Calculated properties

When Tl4PbCl6 [R-3c] is calculated with r2SCAN+rVV10, the average Bader volume per Tl atom is 31.7 Å^3, the average Bader volume per Pb atom is 22.1 Å^3 and the average Bader volume per Cl atom is 30.9 Å^3.
When C20H13N3OS [P-1] is calculated with r2SCAN+rVV10, the average Bader volume per C atom is 10.4 Å^3, the average Bader volume per H atom is 6.2 Å^3, the average Bader volume per O atom is 14.0 Å^3, the average Bader volume per N atom is 16.1 Å^3 and the average Bader volume per S atom is 19.4 Å^3.
We ran r2SCAN on La12Pd5In [Immm] and found that its average Bader volume per La atom is 30.0 Å^3, its average Bader volume per Pd atom is 30.0 Å^3 and its average Bader volume per In atom is 47.0 Å^3.
We ran r2SCAN+rVV10 on Nb2NiSe2S4 [C2/m] and found that its average Bader volume per Ni atom is 12.0 Å^3, its average Bader volume per Nb atom is 12.2 Å^3, its average Bader volume per Se atom is 25.5 Å^3 and its average Bader volume per S atom is 22.7 Å^3.
We ran r2SCAN+rVV10 on C10H9Cl2HgN3 [P-1] and found that its average Bader volume per Hg atom is 21.1 Å^3, its average Bader volume per C atom is 10.1 Å^3, its average Bader volume per N atom is 12.8 Å^3, its average Bader volume per H atom is 5.8 Å^3 and its average Bader volume per Cl atom is 31.7 Å^3.
When C12H12NaO12Y [C2221] is calculated with r2SCAN+rVV10, the average Bader volume per Na atom is 8.7 Å^3, the average Bader volume per Y atom is 11.9 Å^3, the average Bader volume per H atom is 4.0 Å^3, the average Bader volume per C atom is 8.4 Å^3 and the average Bader volume per O atom is 16.5 Å^3.
When Ca3La2N4 [C2/m] is calculated with r2SCAN, the average Bader volume per Ca atom is 13.4 Å^3, the average Bader volume per La atom is 26.0 Å^3 and the average Bader volume per N atom is 19.5 Å^3.
When YZrRuIr [P4mm] is calculated with r2SCAN, the average Bader volume per Y atom is 14.0 Å^3, the average Bader volume per Zr atom is 12.8 Å^3, the average Bader volume per Ru atom is 23.2 Å^3 and the average Bader volume per Ir atom is 24.9 Å^3.
We ran r2SCAN on Y3Mg3Ag2Au [P-62m] and found that its average Bader volume per Y atom is 18.3 Å^3, its average Bader volume per Mg atom is 8.8 Å^3, its average Bader volume per Ag atom is 40.8 Å^3 and its average Bader volume per Au atom is 46.4 Å^3.
When CsZnSnBr5 [C2/c] is calculated with r2SCAN+rVV10, the average Bader volume per Cs atom is 39.7 Å^3, the average Bader volume per Zn atom is 14.0 Å^3, the average Bader volume per Sn atom is 24.0 Å^3 and the average Bader volume per Br atom is 41.5 Å^3.
We ran r2SCAN+rVV10 on Cr3Te4 [C2/m] and found that its average Bader volume per Cr atom is 12.6 Å^3 and its average Bader volume per Te atom is 33.6 Å^3.
We ran r2SCAN on YRhAgIn [F-43m] and found that its average Bader volume per Y atom is 14.4 Å^3, its average Bader volume per Rh atom is 23.4 Å^3, its average Bader volume per Ag atom is 20.6 Å^3 and its average Bader volume per In atom is 19.8 Å^3.
When BaYMnTe4 [P21/m] is calculated with r2SCAN+rVV10, the average Bader volume per Ba atom is 28.5 Å^3, the average Bader volume per Y atom is 17.1 Å^3, the average Bader volume per Mn atom is 14.8 Å^3 and the average Bader volume per Te atom is 41.7 Å^3.
We ran r2SCAN on La3Rh4In4 [Immm] and found that its average Bader volume per La atom is 22.1 Å^3, its average Bader volume per Rh atom is 24.4 Å^3 and its average Bader volume per In atom is 21.1 Å^3.
We ran r2SCAN+U+rVV10 on Cu2PuI8 [C2/m] and found that its average Bader volume per Cu atom is 16.1 Å^3, its average Bader volume per Pu atom is 20.8 Å^3 and its average Bader volume per I atom is 46.1 Å^3.
When CuRhGeS4 [Imma] is calculated with r2SCAN, the average Bader volume per Cu atom is 14.0 Å^3, the average Bader volume per Rh atom is 13.8 Å^3, the average Bader volume per Ge atom is 10.9 Å^3 and the average Bader volume per S atom is 20.5 Å^3.
We ran r2SCAN on Y2Al2Sn [P4/mbm] and found that its average Bader volume per Y atom is 17.8 Å^3, its average Bader volume per Al atom is 23.8 Å^3 and its average Bader volume per Sn atom is 35.3 Å^3.
When Sr2FeO3 [Immm] is calculated with r2SCAN+U, the average Bader volume per Sr atom is 16.4 Å^3, the average Bader volume per Fe atom is 12.7 Å^3 and the average Bader volume per O atom is 14.8 Å^3.
We ran r2SCAN on ScB2C2 [Pbam] and found that its average Bader volume per Sc atom is 9.5 Å^3, its average Bader volume per B atom is 4.9 Å^3 and its average Bader volume per C atom is 13.4 Å^3.
When Ti2MnFeIr2Al2 [P-4m2] is calculated with r2SCAN, the average Bader volume per Ti atom is 9.2 Å^3, the average Bader volume per Mn atom is 13.4 Å^3, the average Bader volume per Fe atom is 14.1 Å^3, the average Bader volume per Ir atom is 26.6 Å^3 and the average Bader volume per Al atom is 6.2 Å^3.
When In5Al [P4/mmm] is calculated with r2SCAN, the average Bader volume per In atom is 25.7 Å^3 and the average Bader volume per Al atom is 19.2 Å^3.
We ran r2SCAN on SrPdCuZn [R3m] and found that its average Bader volume per Sr atom is 21.2 Å^3, its average Bader volume per Pd atom is 25.9 Å^3, its average Bader volume per Cu atom is 19.9 Å^3 and its average Bader volume per Zn atom is 18.6 Å^3.
When Sr3Sc(BO3)3 [R-3] is calculated with r2SCAN, the average Bader volume per Sr atom is 16.3 Å^3, the average Bader volume per Sc atom is 8.3 Å^3, the average Bader volume per B atom is 1.5 Å^3 and the average Bader volume per O atom is 14.8 Å^3.
We ran r2SCAN on CaSc2 [P4/nmm] and found that its average Bader volume per Ca atom is 22.8 Å^3 and its average Bader volume per Sc atom is 34.3 Å^3.
We ran r2SCAN on lenaite (silver iron sulfide) and found that its average Bader volume per Ag atom is 21.0 Å^3, its average Bader volume per Fe atom is 11.9 Å^3 and its average Bader volume per S atom is 25.1 Å^3.
When V3IrPt2 [P4/mmm] is calculated with r2SCAN, the average Bader volume per V atom is 9.6 Å^3, the average Bader volume per Ir atom is 18.1 Å^3 and the average Bader volume per Pt atom is 18.7 Å^3.
When Na3Li3MnBr8 [R-3m] is calculated with r2SCAN+U+rVV10, the average Bader volume per Na atom is 9.2 Å^3, the average Bader volume per Li atom is 3.9 Å^3, the average Bader volume per Mn atom is 12.3 Å^3 and the average Bader volume per Br atom is 38.4 Å^3.
When Ni6Pd2N [Fm-3m] is calculated with r2SCAN, the average Bader volume per Ni atom is 10.2 Å^3, the average Bader volume per Pd atom is 15.4 Å^3 and the average Bader volume per N atom is 7.7 Å^3.
When Rb4CoBr6 [Cc] is calculated with r2SCAN+U+rVV10, the average Bader volume per Rb atom is 29.3 Å^3, the average Bader volume per Co atom is 14.2 Å^3 and the average Bader volume per Br atom is 44.5 Å^3.
We ran r2SCAN+rVV10 on C18H17ClFNOS [P21] and found that its average Bader volume per C atom is 9.7 Å^3, its average Bader volume per H atom is 6.4 Å^3, its average Bader volume per O atom is 19.4 Å^3, its average Bader volume per N atom is 13.2 Å^3, its average Bader volume per S atom is 26.0 Å^3 and its average Bader volume per Cl atom is 28.3 Å^3.
We ran r2SCAN+rVV10 on Tl3U2VSe6 [C2/m] and found that its average Bader volume per Tl atom is 30.2 Å^3, its average Bader volume per U atom is 21.6 Å^3, its average Bader volume per V atom is 12.9 Å^3 and its average Bader volume per Se atom is 31.1 Å^3.
When Ba2Ir2Si2B [C2/m] is calculated with r2SCAN, the average Bader volume per Ba atom is 27.0 Å^3, the average Bader volume per Ir atom is 27.0 Å^3, the average Bader volume per Si atom is 20.3 Å^3 and the average Bader volume per B atom is 11.2 Å^3.